Calculated properties

* TmZn5 [No. 194]: r2SCAN elastic constant (C11) 167 GPa, elastic constant (C12) 61.5 GPa, elastic constant (C13) 48.2 GPa, elastic constant (C33) 175 GPa, elastic constant (C44) 45.5 GPa
* MnPdAsO6 [No. 15]: r2SCAN+U gap slope with pressure 16.5 meV/GPa, calculated gap slope with log volume -2.71 eV, calculated least direct gap slope with log volume -3.10 eV, log moment slope with log volume 0.44, hydrostatic bulk modulus 165 GPa
* AuCrO2 [No. 166]: HSE06 calculated band gap 2.2 eV
* BaGa2O4 [C2]: r2SCAN electron density of states mass 0.41 m_e, effective density of conduction states at 300 K 6.6e+18 per cm³, distance to the next conduction band 2.25 eV, hole mass 11 m_e, hole density of states mass 12 m_e, effective density of valence states at 300 K 1.1e+21 per cm³
* LaMg4Zn8 [No. 139]: r2SCAN plasma frequency 5.00 eV, rms Fermi velocity 8.50 ×10⁵ m/s, resistivity times mean free path 18.1 ×10⁻¹⁶ Ω m², lowest plasma frequency 4.27 eV, highest plasma frequency 6.20 eV, resistivity times mean free path along best axis 12.3 ×10⁻¹⁶ Ω m²
* Y2GaSbO7 [Imma], 121Sb Mössbauer spectrum: r2SCAN isomer shift against InSb (Sb) 8.02 mm/s, quadrupole coupling (Sb) -6.02 mm/s, field gradient Vzz (Sb) 13.7 ×10²¹ V/m², field gradient's asymmetry (Sb) 0.31
* GaAlO3 [Pna21]: r2SCAN shifted to the HSE06 gap refractive index at long wavelengths 1.79, electronic permittivity 3.20, refractive index at 589 nm 1.81, birefringence at long wavelengths 0.009, birefringence at 589 nm 0.009, Abbe number 61
* MoF6 [Pnma]: HSE06 calculated band gap 5.8 eV
* Co2Ni2Rh [No. 12]: r2SCAN unscreened plasma energy of free electrons 5.69 eV, least unscreened plasma energy over polarisations 5.54 eV, plasmonic quality −ε1/ε2 at 633 nm 0.44, sunlight absorbed by an opaque piece 28 %, daylight through a 10 nm film 16 %, width of hyperbolic range 0.00 eV
* HfMn [No. 221]: r2SCAN colour CIELAB (L*) 64, colour CIELAB (a*) 6, colour CIELAB (b*) -4, colour CIELAB (C*) 7
* MnNiCu14 [No. 38]: r2SCAN volume 12 Å³/atom
* K3Bi2PuS6 [No. 12]: r2SCAN+rVV10 volume 27 Å³/atom
* Pd2Pt6In [No. 136]: r2SCAN unscreened plasma energy of free electrons 4.62 eV, plasmonic quality −ε1/ε2 at 633 nm 0.82, sunlight absorbed by an opaque piece 26 %, daylight through a 10 nm film 22 %, width of hyperbolic range 0.00 eV, mean interband ε2 from 800 to 2500 nm 60
* Rh6IrGa [No. 123]: r2SCAN nearest neighbours (Rh–Ir) 2.67 Å, nearest neighbours (Rh–Rh) 2.67 Å, nearest neighbours (Rh–Ga) 2.69 Å
* MgHfRh2 [No. 123]: r2SCAN unscreened plasma energy of free electrons 2.97 eV, least unscreened plasma energy over polarisations 2.63 eV, lowest plasmon 13.31 eV, plasmonic quality −ε1/ε2 at 633 nm 0.33, sunlight absorbed by an opaque piece 43 %, daylight through a 10 nm film 33 %
* BaCaSnSb2 [No. 36]: r2SCAN+rVV10 elastic constant (C44) 12.9 GPa, elastic constant (C55) 20.0 GPa, elastic constant (C66) 21.4 GPa